Simulation summary

Task: estimate the r²SCAN shifted to the HSE06 gap result for AsHLi₂Sr (Cmcm).
Answer: refractive index at long wavelengths 2.56, electronic permittivity 6.54, refractive index at 589 nm 2.90, birefringence at long wavelengths 0.136, birefringence at 589 nm 0.210 and onset of direct absorption at 1 per μm 2.26 eV

Q: What does r²SCAN shifted to the HSE06 gap give for carbon nitride imide (C₂HN₃)?
A: The refractive index at long wavelengths is 2.07, the electronic permittivity is 4.27, the refractive index at 589 nm is 2.09, the birefringence at long wavelengths is 0.057, the birefringence at 589 nm is 0.059 and the Abbe number is 70.

Task: estimate the r²SCAN shifted to the HSE06 gap result for IO₄Sc₃ (Cmcm).
Answer: refractive index at long wavelengths 2.16, electronic permittivity 4.68, refractive index at 589 nm 2.22, birefringence at long wavelengths 0.028, birefringence at 589 nm 0.033 and Abbe number 27

Q: What does r²SCAN+U shifted to the HSE06 gap give for FeMgO₁₀Si₄ (P4/ncc)?
A: The refractive index at long wavelengths is 1.62, the electronic permittivity is 2.61, the refractive index at 589 nm is 1.63, the birefringence at long wavelengths is 0.011, the birefringence at 589 nm is 0.012 and the Abbe number is 61.

Task: estimate the r²SCAN+rVV10 shifted to the HSE06 gap result for C₁₆H₁₀HgN₄S₄ (C2).
Answer: refractive index at long wavelengths 2.00, electronic permittivity 3.98, refractive index at 589 nm 2.08, birefringence at long wavelengths 0.344, birefringence at 589 nm 0.409 and Abbe number 15

Task: estimate the r²SCAN+rVV10 shifted to the HSE06 gap result for Cl₆Cs₂EuSn (Fm-3m).
Answer: refractive index at long wavelengths 1.76, electronic permittivity 3.11, refractive index at 589 nm 1.83, Abbe number 9.9, onset of direct absorption at 1 per μm 2.86 eV and theoretical onset above band gap 0.03 eV

Task: estimate the r²SCAN+rVV10 shifted to the HSE06 gap result for BaBr₆LiSc (P-31c).
Answer: refractive index at long wavelengths 1.83, electronic permittivity 3.36, refractive index at 589 nm 1.88, birefringence at long wavelengths 0.001, birefringence at 589 nm 0.002 and Abbe number 26

Task: estimate the r²SCAN shifted to the HSE06 gap result for F₄K₂O₂W (C2/m).
Answer: refractive index at long wavelengths 1.69, electronic permittivity 2.86, refractive index at 589 nm 1.72, birefringence at long wavelengths 0.351, birefringence at 589 nm 0.389 and Abbe number 33

Task: estimate the r²SCAN shifted to the HSE06 gap + spin-orbit coupling result for Cl₂F₆Ga₂Pb (P-3m1).
Answer: refractive index at long wavelengths 1.57, electronic permittivity 2.45, refractive index at 589 nm 1.58, birefringence at long wavelengths 0.058, birefringence at 589 nm 0.061 and Abbe number 43

Task: estimate the r²SCAN+rVV10 shifted to the HSE06 gap result for C₈H₁₈S₂Te (C2/c).
Answer: refractive index at long wavelengths 1.85, electronic permittivity 3.41, refractive index at 589 nm 1.91, birefringence at long wavelengths 0.236, birefringence at 589 nm 0.298 and Abbe number 19

Q: What does r²SCAN+rVV10 shifted to the HSE06 gap give for LaRb₂ScSe₄ (P2/m)?
A: The refractive index at long wavelengths is 2.32, the electronic permittivity is 5.37, the refractive index at 589 nm is 2.50, the birefringence at long wavelengths is 0.143, the birefringence at 589 nm is 0.213 and the onset of direct absorption at 1 per μm is 2.93 eV.

Task: estimate the r²SCAN shifted to the HSE06 gap result for Au₃S₃Sb (R3c).
Answer: refractive index at long wavelengths 3.07, electronic permittivity 9.43, refractive index at 589 nm 3.58, birefringence at long wavelengths 0.006, birefringence at 589 nm 0.107 and onset of direct absorption at 1 per μm 2.34 eV

Q: What does r²SCAN shifted to the HSE06 gap + spin-orbit coupling give for Bi2TeSI2 (Pm)?
A: The refractive index at long wavelengths is 3.33, the electronic permittivity is 11.1, the refractive index at 589 nm is 3.67, the birefringence at long wavelengths is 0.429, the birefringence at 589 nm is 0.107 and the onset of direct absorption at 1 per μm is 1.17 eV.

Q: What does r²SCAN+U+rVV10 shifted to the HSE06 gap give for Mn₃O₈Pb₂ (C2/m)?
A: The refractive index at long wavelengths is 2.51, the electronic permittivity is 6.28, the refractive index at 589 nm is 2.75, the birefringence at long wavelengths is 0.090, the birefringence at 589 nm is 0.102 and the onset of direct absorption at 1 per μm is 2.32 eV.

Q: What does r²SCAN+rVV10 shifted to the HSE06 gap give for As₂Cs₃KNa₂ (P3m1)?
A: The refractive index at long wavelengths is 2.62, the electronic permittivity is 6.88, the refractive index at 589 nm is 3.16, the birefringence at long wavelengths is 0.068, the birefringence at 589 nm is 0.033 and the onset of direct absorption at 1 per μm is 1.17 eV.

Q: What does r²SCAN+rVV10 shifted to the HSE06 gap give for C₁₁H₁₉N₄O₄P (P-1)?
A: The refractive index at long wavelengths is 1.66, the electronic permittivity is 2.75, the refractive index at 589 nm is 1.68, the birefringence at long wavelengths is 0.109, the birefringence at 589 nm is 0.118 and the Abbe number is 41.

Task: estimate the r²SCAN+rVV10 shifted to the HSE06 gap result for BeRbScSe₃ (P2₁/m).
Answer: refractive index at long wavelengths 2.30, electronic permittivity 5.28, refractive index at 589 nm 2.46, birefringence at long wavelengths 0.168, birefringence at 589 nm 0.260 and onset of direct absorption at 1 per μm 2.95 eV

Q: What does r²SCAN shifted to the HSE06 gap + spin-orbit coupling give for Bi₃S₆Sc (R-3)?
A: The refractive index at long wavelengths is 3.21, the electronic permittivity is 10.3, the refractive index at 589 nm is 4.23, the birefringence at long wavelengths is 0.175, the birefringence at 589 nm is 0.411 and the onset of direct absorption at 1 per μm is 1.91 eV.

Q: What does r²SCAN shifted to the HSE06 gap give for F₇LaTi (P2₁/c)?
A: The refractive index at long wavelengths is 1.54, the electronic permittivity is 2.39, the refractive index at 589 nm is 1.56, the birefringence at long wavelengths is 0.014, the birefringence at 589 nm is 0.015 and the Abbe number is 53.

Task: estimate the r²SCAN+rVV10 shifted to the HSE06 gap result for FGeSe (C2/m).
Answer: refractive index at long wavelengths 2.20, electronic permittivity 4.82, refractive index at 589 nm 2.32, birefringence at long wavelengths 0.615, birefringence at 589 nm 0.721 and onset of direct absorption at 1 per μm 3.00 eV

Q: What does r²SCAN+rVV10 shifted to the HSE06 gap give for Br₆NdRbSn (P312)?
A: The refractive index at long wavelengths is 1.90, the electronic permittivity is 3.63, the refractive index at 589 nm is 1.98, the birefringence at long wavelengths is 0.053, the birefringence at 589 nm is 0.071 and the Abbe number is 16.

Task: estimate the r²SCAN+U+rVV10 shifted to the HSE06 gap result for Br₆ISTi₃ (P3m1).
Answer: refractive index at long wavelengths 2.22, electronic permittivity 4.92, refractive index at 589 nm 2.46, birefringence at long wavelengths 0.151, birefringence at 589 nm 0.342 and onset of direct absorption at 1 per μm 2.17 eV

Q: What does r²SCAN shifted to the HSE06 gap give for K₃NaO₆Pu₂ (C2/c)?
A: The refractive index at long wavelengths is 1.90, the electronic permittivity is 3.62, the refractive index at 589 nm is 1.98, the birefringence at long wavelengths is 0.219, the birefringence at 589 nm is 0.314 and the Abbe number is 10.

Q: What does r²SCAN shifted to the HSE06 gap give for Ca₂CeS₄ (Pbam)?
A: The refractive index at long wavelengths is 2.40, the electronic permittivity is 5.76, the refractive index at 589 nm is 2.65, the birefringence at long wavelengths is 0.063, the birefringence at 589 nm is 0.109 and the onset of direct absorption at 1 per μm is 2.47 eV.

Task: estimate the r²SCAN shifted to the HSE06 gap result for Mg5SnO4(BO3)2 (C2/m).
Answer: refractive index at long wavelengths 1.70, electronic permittivity 2.90, refractive index at 589 nm 1.72, birefringence at long wavelengths 0.026, birefringence at 589 nm 0.027 and Abbe number 62

Q: What does r²SCAN+rVV10 shifted to the HSE06 gap give for Cl₆CsNpPu (C2/c)?
A: The refractive index at long wavelengths is 1.90, the electronic permittivity is 3.62, the refractive index at 589 nm is 1.68, the birefringence at long wavelengths is 0.482, the birefringence at 589 nm is 0.424 and the onset of direct absorption at 1 per μm is 1.43 eV.

Task: estimate the r²SCAN+rVV10 shifted to the HSE06 gap result for MnNdRbTe₃ (Cmcm).
Answer: refractive index at long wavelengths 2.55, electronic permittivity 6.48, refractive index at 589 nm 2.95, birefringence at long wavelengths 0.225, birefringence at 589 nm 0.464 and onset of direct absorption at 1 per μm 2.33 eV

Task: estimate the r²SCAN+rVV10 shifted to the HSE06 gap result for C8H6BrNS (P212121).
Answer: refractive index at long wavelengths 1.97, electronic permittivity 3.86, refractive index at 589 nm 2.13, birefringence at long wavelengths 0.304, birefringence at 589 nm 0.499 and Abbe number 5.6

Task: estimate the r²SCAN+rVV10 shifted to the HSE06 gap result for Ra₃S₈Sb₂ (P-3m1).
Answer: refractive index at long wavelengths 2.26, electronic permittivity 5.11, refractive index at 589 nm 2.38, birefringence at long wavelengths 0.051, birefringence at 589 nm 0.026 and onset of direct absorption at 1 per μm 2.70 eV

Q: What does r²SCAN+U shifted to the HSE06 gap give for CeCl₆NaRb₂ (Fm-3m)?
A: The refractive index at long wavelengths is 1.55, the electronic permittivity is 2.41, the refractive index at 589 nm is 1.57, the Abbe number is 60, the onset of direct absorption at 1 per μm is 6.04 eV and the theoretical onset above band gap is 1.32 eV.

Q: What does r²SCAN+U shifted to the HSE06 gap give for Bi₆Fe₄O₂₄Zn₃ (P-1)?
A: The refractive index at long wavelengths is 2.51, the electronic permittivity is 6.29, the refractive index at 589 nm is 2.96, the birefringence at long wavelengths is 0.148, the birefringence at 589 nm is 0.222 and the onset of direct absorption at 1 per μm is 1.29 eV.

Q: What does r²SCAN shifted to the HSE06 gap give for SnF4 (I41/a)?
A: The refractive index at long wavelengths is 1.56, the electronic permittivity is 2.42, the refractive index at 589 nm is 1.57, the birefringence at long wavelengths is 0.017, the birefringence at 589 nm is 0.018 and the Abbe number is 64.